Task: estimate the rev-vdW-DF2 result for the reaction CH2CHC* → CHCHC* + H* on Al-terminated Al3Ta(110) (remark: this method missed its lab check).
Answer: forward activation barrier from the adsorbed reactant 1.21 eV

Q: What does rev-vdW-DF2 give for the surface dissociation step CH₃C(C)CH₃* + * → CH₃C(C)CH₂* + H* on Al/Co-terminated CoAl(110) (remark: this method missed its lab check)?
A: The forward activation barrier from the adsorbed reactant is 1.05 eV.

Q: What does optB88-vdW//rev-vdW-DF2 give for the reaction Mo(N(CH3)2)(NH)* → Mo(HN(CH3)2)N* on Mo/N-terminated β-Mo2N(001) (remark: the same calculation in rev-vdW-DF2 missed its lab check)?
A: The forward activation barrier from the adsorbed reactant is 2.27 eV.

Task: estimate the RPBE//rev-vdW-DF2 result for Mo(C₆H₆)₂* → Mo(C₆H₆)* + C₆H₆* on NH-precovered Mo(110) (4.6 NH/nm²) (1.75 nm² cell) (remark: the saddle is mainly another motion than the bond's breaking; the reactant is unbound in this method, so this means little).
Answer: forward activation barrier from the adsorbed reactant 1.20 eV

Q: What does r²SCAN+rVV10//rev-vdW-DF2 give for SiBr₃* → SiBr₂* + Br* on Si-terminated TiSi(210) (b < c < a) (remark: the same calculation in rev-vdW-DF2 missed its lab check)?
A: The forward activation barrier from the adsorbed reactant is 0.11 eV.

Task: estimate the RPBE//rev-vdW-DF2 result for CH₂CHCCH* dissociation to CHCHCCH* + H* at the (211) surface of iridium.
Answer: forward activation barrier from the adsorbed reactant 0.67 eV and transition-state energy relative to the gas-phase reactant -2.18 eV

Task: estimate the RPBE//rev-vdW-DF2 result for loss of one H from AlH₃(N(CH₃)₃)* to form AlH₂(N(CH₃)₃)* and H* on mixed Al/Rh-terminated RhAl(110) (remark: it probably has a faster way to split).
Answer: forward activation barrier from the adsorbed reactant 0.07 eV and transition-state energy relative to the gas-phase reactant -2.17 eV

Q: What does r²SCAN+rVV10//rev-vdW-DF2 give for the surface dissociation step CH₂NCHC* + * → CHNCHC* + H* on Co/Si-terminated CoSi(100) (remark: the same calculation in rev-vdW-DF2 missed its lab check; the slab's lower magnetic state isn't used)?
A: The forward activation barrier from the adsorbed reactant is 0.79 eV.

Task: estimate the rev-vdW-DF2 result for the surface reaction Ta(NH₃)F₂(a) → Ta(NH₂)F₂(a) + H(a) on the N termination of ε-TaN(101̄1) (remark: this method missed its lab check).
Answer: forward activation barrier from the adsorbed reactant 0.69 eV

Task: estimate the optB88-vdW//rev-vdW-DF2 result for the reaction Ti(HF)NF2* → TiNF2* + HF* on N/Ti-terminated TiN(100) (remark: the same calculation in rev-vdW-DF2 missed its lab check; a bond is so stretched that an adsorbate may be little more than its pieces; freeing the products takes more than this barrier; a reactant or product has no intact minimum).
Answer: forward activation barrier from the adsorbed reactant 0.18 eV

Task: estimate the rev-vdW-DF2 result for CH₃CH₂CH₂CH₃* dissociation to CH₃CH₂CH₂CH₂* + H* at the (211) surface of rhodium (remark: this method missed its lab check).
Answer: forward activation barrier from the adsorbed reactant 0.52 eV and transition-state energy relative to the gas-phase reactant -0.14 eV

Q: What does optB88-vdW//rev-vdW-DF2 give for the reaction SiH2Cl* → SiH2* + Cl* on Cu(111) (remark: the same calculation in rev-vdW-DF2 missed its lab check)?
A: The forward activation barrier from the adsorbed reactant is 0.35 eV.

Q: What does rev-vdW-DF2 give for the reaction Ru(PhEt)(chd)* → Ru(cyclo[CH2CHCHCHCHCH])(PhEt)* + H* on Ru(0001) precovered with 5.0 O per nm² (1.59 nm² cell, PhEt: ethylbenzene, chd: 1,3-cyclohexadiene) (remark: this method missed its lab check on clean surfaces' barriers)?
A: The forward activation barrier from the adsorbed reactant is 1.46 eV and the transition-state destabilization relative to the clean surface, both energies referenced to the gas (positive = less stable) is 0.40 eV.

Task: estimate the rev-vdW-DF2 result for the reaction SiClI* → SiI* + Cl* on Si-terminated tetragonal MoSi2(112) (remark: this method missed its lab check).
Answer: forward activation barrier from the adsorbed reactant 0.28 eV

Task: estimate the optB88-vdW//rev-vdW-DF2 result for dissociation of adsorbed SiFI into SiI* and F* on Si-terminated CoSi₂(111) (remark: the same calculation in rev-vdW-DF2 missed its lab check).
Answer: forward activation barrier from the adsorbed reactant 0.85 eV

Task: estimate the rev-vdW-DF2 result for CH₂C(CH)O* dissociation to CH₂C(C)O* + H* at the (111) surface of platinum (remark: this method missed its lab check).
Answer: forward activation barrier from the adsorbed reactant 0.49 eV

Task: estimate the optB88-vdW//rev-vdW-DF2 result for the reaction Al(N(CH3)2)2(Cp)* → Al(N(CH3)2)2* + (Cp)* on Al/Ni-terminated NiAl(110) (remark: the same calculation in rev-vdW-DF2 missed its lab check).
Answer: forward activation barrier from the adsorbed reactant 0.84 eV and transition-state energy relative to the gas-phase reactant -1.77 eV

Q: What does rev-vdW-DF2 give for the reaction CCCCC* → CCC* + C2* on Al/Sc-terminated Al3Sc(111) (remark: this method missed its lab check; the surface itself rearranges)?
A: The forward activation barrier from the adsorbed reactant is 1.28 eV.

Task: estimate the rev-vdW-DF2 result for the decomposition CO₂* → CO* + O* over Si-terminated IrSi(011), indexed with b < a < c (remark: this method missed its lab check).
Answer: forward activation barrier from the adsorbed reactant 0.63 eV and transition-state energy relative to the gas-phase reactant -0.34 eV

Q: What does rev-vdW-DF2 give for Hf(N(CH₃)₂)2* dissociation to Hf(N(CH₃)₂)* + N(CH₃)₂* on the mixed Hf/N termination of HfN(100) (remark: this method missed its lab check; the program warned about an electronic state)?
A: The forward activation barrier from the adsorbed reactant is 1.51 eV.

Q: What does optB88-vdW//rev-vdW-DF2 give for the reaction cyclo[CH(SiCl)CHCHCHCH]* → (Cp)* + SiCl* on Si/Ti-terminated C54-TiSi2(131) (axes a < b < c) (remark: the same calculation in rev-vdW-DF2 missed its lab check; an earlier saddle may be higher)?
A: The forward activation barrier from the adsorbed reactant is 0.07 eV.